Simulation summary

Crystal & System & Theory & Remark & QCC C_Q for Zn-67 [MHz] \\
\hline
underdense amorphous InGaZnO$_{4}$ of density 5.24 g/cm³ & Zn atom (bonded to 4 O; 2.59 Å from the defect) at interstitial H (charge +1; as a hydroxyl; nearest metals In at 2.6 Å, Zn at 2.6 Å, Ga at 2.7 Å, In at 2.8 Å and Zn at 2.8 Å) & HSE06 on r2SCAN geometries & such values missed their lab check; a learned potential made the glass & 29.0 \\